Crystal  Space group  Case  Functional  Remark  Electron affinity [eV]  experiment
monoclinic Zn2CdMgO4  Cm  (010) face, 6.6 Å film  PBE+D3(BJ)  -  4.18  -
rhombohedral MoAsF  R3m  sheet, 2 layers  r2SCAN  doubtful  5.09  -
trigonal MoSSe  P3m1  sheet, 3 layers  r²SCAN+D3(BJ)  doubtful  3.87  -
wurtzite InP  -  (11-20) face, 8.3 Å film  r2SCAN  -  3.76  InP (zincblende, F-43m): electron affinity = 4.5 eV (298 K)
monoclinic Al4InP3As2  Cm  (010) face, 4.0 Å film  HSE06  -  3.40  -
Bi2Sb4Te9  -  sheet  rSCAN  -  4.41  -
trigonal Ga2NP  P3m1  (11-20) face, 5.3 Å film  PW91  -  4.37  -
1T-PtSe2  -  sheet, 2 layers  LDA  -  4.89  -